Computed values

compound	space group	case	method	remark	result
BaMg2As2O8	R-3	at 3 GPa	r2SCAN	without LO-TO splitting	highest zone-center phonon frequency 920 cm⁻¹
Ba2ZrFeO6	Fm-3m	-	PBEsol	-	net magnetic moment 0.20 μB per atom
beta-Al2TiO5	Cmcm, orthorhombic	under uniaxial strain of +2% in the [001] direction, other dimensions fixed	PBEsol	without LO-TO splitting	highest zone-center phonon frequency 855 cm⁻¹
intermetallic Ta2RuNiSn2	I-42d, tetragonal	-	r2SCAN	without LO-TO splitting	highest zone-center phonon frequency 256 cm⁻¹